Computed values

Within r2SCAN meta-GGA, molybdenum impurity at the CSL Σ3 (111)[1-10] symmetric tilt boundary in face-centred cubic iridium (substitutional solute on the Ir sublattice at the boundary plane, 0.77 nm²/solute) (remark: this method missed its lab check) is found to have a solute segregation energy, referenced to a substitutional site in bulk Ir (negative values favour segregation) of -0.07 eV.